Simulation summary

a mean-field microkinetic model on RPBE//rev-vdW-DF2 (worse than guessing on published processes) run on thermal ALD of Mo on Mo(110) from Mo(N(CH3)2)4, then AlH3(N(CH3)3), doses: 10 Pa for 2 s then 100 Pa for 10 s, with 5 s purges (remark: this model missed its lab check; the model has no sink for the precursor's carbon, so any that stays limits growth; saturation is unsure, as dense layers rebuild the surface; the cycles deposit an excess of the co-reactant's metal, with solid AlN favoured; the co-reactant alone keeps depositing its own metal) finished: net Mo growth per cycle (100 °C) = 0.00 atoms/nm², net Mo growth per cycle (200 °C) = 0.00 atoms/nm², net Mo growth per cycle (300 °C) = 0.00 atoms/nm², net Mo growth per cycle (400 °C) = 0.00 atoms/nm²